Simulation summary

According to PBEsol, the InPdRhY(110) surface (F-43m, #216) (7.0 Å thin film) has a surface formation energy of 1.2 J/m2.
According to GAM, the (100) surface of LaInO (P4/nmm) (8.1 Å film) (remark: doubtful: it includes the strain energy of another functional's geometry) has a surface formation energy of 0.6 J/m2.
At the LDA level, the orthorhombic Cu2BaS2(001) surface (15.3 Å thin film) (remark: doubtful: it includes the strain energy of another functional's geometry) shows a surface formation energy of 1.1 J/m2.
At the HSE06 level, the (100) surface of KAuO2 (Cmcm) (4.3 Å film) shows a surface formation energy of 0.2 J/m2.
At the r2SCAN level, the (110) surface of rock-salt SrS (Fm-3m) (4.2 Å film) shows a surface formation energy of 0.8 J/m2.
At the r2SCAN+rVV10 level, the Mn4NbP2(001) surface (P4_2/mnm, #136) (3.6 Å thin film) (remark: doubtful: it includes the strain energy of another functional's geometry) shows a surface formation energy of 3.0 J/m2.
According to HSE06, the (110) surface of Hf3Ti2N5 (I4/mmm) (8.8 Å film) (remark: doubtful: it includes the strain energy of another functional's geometry) has a surface formation energy of 1.5 J/m2.
According to EAM (force field), the (100) surface of PtNi4Cu4 (I4/mmm) (7.6 Å film) has a surface formation energy of 2.0 J/m2.
At the r2SCAN level, the GaZnTa4C2(11-20) surface (P-6m2, #187) (6.2 Å thin film) shows a surface formation energy of 2.7 J/m2.
According to HISS, the (10-10) surface of La3Pt2NiIn3 (P-62m) (13.1 Å film) (remark: doubtful: it includes the strain energy of another functional's geometry) has a surface formation energy of 1.2 J/m2.
At the PBEsol level, the SnPb2Mg2S5(11-20) surface (R-3m, #166) (5.9 Å thin film) shows a surface formation energy of 0.6 J/m2.
At the LDA level, the PdK2S2(100) surface (Pbam, #55) (13.6 Å thin film) (remark: doubtful: it includes the strain energy of another functional's geometry) shows a surface formation energy of 0.6 J/m2.
According to EAM (force field), the Ag3Au8(100) surface (C2/m, #12) (4.4 Å thin film) has a surface formation energy of 1.1 J/m2.
At the MACE-MPA-0 (machine-learned potential) level, the W2Ca3N6(101) surface (I4/mmm, #139) (3.8 Å thin film) shows a surface formation energy of 1.0 J/m2.
According to HISS, the (110) surface of YB6 (Pm-3m) (14.4 Å film) (remark: doubtful: it includes the strain energy of another functional's geometry) has a surface formation energy of 3.1 J/m2.
At the r2SCAN level, the (11-20) surface of MgSc4C2S (P-6m2) (6.7 Å film) shows a surface formation energy of 1.5 J/m2.